First-principles data

## CoFe3Ni7Pt (Pmmm, no. 47), +1% biaxial strain parallel to (001), zero out-of-plane strain
HSE06 results
total magnetic moment per atom: 1.5 μB per atom

## Sb4Se3 (R-3m, no. 166)
r²SCAN+D3(BJ) results
electronic density of states near the Fermi level (within about 0.4 eV): 0.100 states/eV per atom